Calculated properties

Crystal	Space group	System	Method	Result
La$_4$SbP$_2$Se	P2/m, No. 10	-	DFT (LDA)	density of electronic states g(E) within roughly 0.2 eV on either side of the Fermi level 0.296 states/eV per atom
Ga$_2$NiMgCa	P4/mmm, No. 123	under 6 GPa pressure	DFT-PBEsol	density of electronic states g(E) within roughly 0.2 eV on either side of the Fermi level 0.476 states/eV per atom
YPtAlGe	Cmcm	-4.5% biaxial strain in the (001) plane, other dimensions held	DFT-PBEsol	density of electronic states g(E) within roughly 0.2 eV on either side of the Fermi level 0.421 states/eV per atom; strain energy per atom 69.71 meV per atom; mean in-plane stress σ$_∥$ (positive = tensile) -14.54 GPa
CoRh4	I4/m	-	optB88-vdW	density of electronic states g(E) within roughly 0.2 eV on either side of the Fermi level 1.426 states/eV per atom; degree of spin polarisation around E$_F$ -2.30 %; largest single-site spin moment (m$_{max}$) 1.509 Bohr magnetons